First-principles data

formula; symmetry; theory; result; lab value
VBr3; C2/c; r²SCAN+U+rVV10; density 4.26 g/cm³; VBr3 (R-3): density = 4.41 g/cm³ (X-ray density)
KMgVO4; R-3; r2SCAN meta-GGA; "density 2.79 g/cm³; cohesive energy 5.36 eV/atom"; -
Lu5Pt3; P6_3/mcm; r2SCAN meta-GGA; "density 13.74 g/cm³; energy above competing phases 29 meV/atom; cohesive energy 5.94 eV/atom; states at Fermi level 0.77 per eV per atom"; -
NdMg4Te5; P-6m2; r²SCAN+rVV10; "density 5.36 g/cm³; energy above competing phases 44 meV/atom; states at Fermi level 0.02 per eV per atom"; -
CsAg2F6; Aea2; r2SCAN meta-GGA; "density 5.03 g/cm³; energy above competing phases 76 meV/atom; cohesive energy 2.95 eV/atom"; -
Ni3Zr4S8; P3m1; r2SCAN meta-GGA; "density 4.87 g/cm³; energy above competing phases -3 meV/atom; cohesive energy 5.49 eV/atom"; -
CaF2·6H2O; R-3; r²SCAN+D3; "density 1.93 g/cm³; energy above competing phases 24 meV/atom"; -
cubic Na3Sb; Fm-3m; DFT (PBE); "density 2.96 g/cm³; energy above competing phases 24 meV/atom; cohesive energy 1.91 eV/atom"; Na3Sb (hexagonal, P63/mmc): density = 2.67 g/cm³ (calculated density)
CuFeO2; Pna21; r2SCAN meta-GGA; "density 5.44 g/cm³; cohesive energy 4.71 eV/atom"; CuFeO2 (delafossite, R-3m): density = 5.41 g/cm³ (natural mineral)
KNi2Te2; I4/mmm; r2SCAN meta-GGA; "density 5.69 g/cm³; energy above competing phases 24 meV/atom; cohesive energy 3.40 eV/atom; states at Fermi level 0.34 per eV per atom"; -
Mn2Rh4SnGe; P4/nmm; r2SCAN meta-GGA; "density 10.19 g/cm³; cohesive energy 5.01 eV/atom; states at Fermi level 0.30 per eV per atom"; -
K3TlAc4Se8; C2/m; r²SCAN+rVV10; "density 5.70 g/cm³; energy above competing phases 8 meV/atom; cohesive energy 4.61 eV/atom"; -
BaLa2MnS5; I4/mcm; r2SCAN meta-GGA; "density 4.71 g/cm³; energy above competing phases -16 meV/atom; cohesive energy 5.32 eV/atom"; -
Fe2O3; P3121; DFT (PBE); "density 3.67 g/cm³; energy above competing phases 30 meV/atom; cohesive energy 5.09 eV/atom"; Fe2O3 (R-3c): density = 5.3 g/cm³ (native mineral), cohesive energy = 2404.3 kJ/mol (298.15 K, atomisation enthalpy at 298 K)
Ta2WCP; Cmcm; r2SCAN meta-GGA; "density 14.45 g/cm³; energy above competing phases 167 meV/atom; cohesive energy 7.50 eV/atom; states at Fermi level 0.53 per eV per atom"; -
SrMg2Pd; Cmcm; r2SCAN meta-GGA; "density 3.97 g/cm³; energy above competing phases -17 meV/atom; cohesive energy 2.77 eV/atom; states at Fermi level 0.60 per eV per atom"; -
VOCl2; Imm2; r²SCAN+U+rVV10; "density 3.07 g/cm³; energy above competing phases -49 meV/atom"; VOCl2 (Immm): density = 2.88 g/cm³ (293 K, pycnometry)
RuIrZn2; P4/mmm; r2SCAN meta-GGA; "density 12.65 g/cm³; cohesive energy 4.07 eV/atom; states at Fermi level 0.70 per eV per atom"; -
ScCoAl4Si; P4/mmm; r2SCAN meta-GGA; "density 3.68 g/cm³; cohesive energy 4.41 eV/atom; states at Fermi level 0.263 per eV per atom"; -
Cs2IrO3; Immm; r²SCAN+rVV10; "density 6.61 g/cm³; energy above competing phases 45 meV/atom; cohesive energy 4.25 eV/atom; states at Fermi level 0.19 per eV per atom"; -
BAs2O4F; P1; DFT (PBE); "density 2.73 g/cm³; cohesive energy 4.93 eV/atom"; -
PbCu5O6; Imma; r2SCAN meta-GGA; "density 7.38 g/cm³; energy above competing phases 26 meV/atom; cohesive energy 4.09 eV/atom"; -
Sr2WO5; P21/m; r2SCAN meta-GGA; "density 5.49 g/cm³; cohesive energy 6.07 eV/atom"; -
ferroelectric KH2PO4; -; r²SCAN+rVV10; "density 2.40 g/cm³; energy above competing phases -25 meV/atom; cohesive energy 4.57 eV/atom"; KH2PO4 (phase not stated): density = 2338 kg/m³ (single crystal, tetragonal -42m)